Calculated properties

Formula; System; Theory; Remark; Result
V at an Zr site in a-Zr₄₁Si₁₁N₄₈; mean over sites; PBEsol on r2SCAN geometries; "not checked against measurements; a learned potential made the glass; sites were chosen for an easy hop of the host's atom"; "binding energy to a neighboring Zr vacancy (positive = attractive) 0.02 eV; vacancy exchange barrier with a neighboring Zr vacancy 1.69 eV; E_a(vacancy hop) − E_a(Zr self-hop), from barrier difference minus vacancy binding -0.37 eV"
Mg at an Zr site in a-ZrB₂; mean over sites; DFT (r2SCAN); "not checked against measurements; a learned potential made the glass; sites were chosen for an easy hop of the host's atom"; "binding energy to a neighboring Zr vacancy (positive = attractive) 0.18 eV; vacancy exchange barrier with a neighboring Zr vacancy 0.39 eV; E_a(vacancy hop) − E_a(Zr self-hop), from barrier difference minus vacancy binding -1.09 eV"
Sn at an Zr site in a-Zr₄₁Si₁₁N₄₈; mean over sites; PBEsol on r2SCAN geometries; "not checked against measurements; a learned potential made the glass; some hops differ from the host atom's; sites were chosen for an easy hop of the host's atom"; binding energy to a neighboring Zr vacancy (positive = attractive) 0.14 eV
Y at an Zr site in a-Zr₄₁Si₁₁N₄₈; mean over sites; PBEsol on r2SCAN geometries; "not checked against measurements; a learned potential made the glass; some hops don't start from their lowest state; some hops differ from the host atom's; sites were chosen for an easy hop of the host's atom"; "binding energy to a neighboring Zr vacancy (positive = attractive) 0.08 eV; E_a(vacancy hop) − E_a(Zr self-hop), from barrier difference minus vacancy binding -0.66 eV"